DFT results

## BeMg₃Se₄ (I-42m, tetragonal)
HSE results
lowest zone-centre optic mode frequency (negative when imaginary): 90.47 1/cm

## GaAl₃BAs₅ (R3m, rhombohedral), +1.5% biaxial strain in the (0001) plane
r²SCAN results
lowest zone-centre optic mode frequency (negative when imaginary): 51.20 1/cm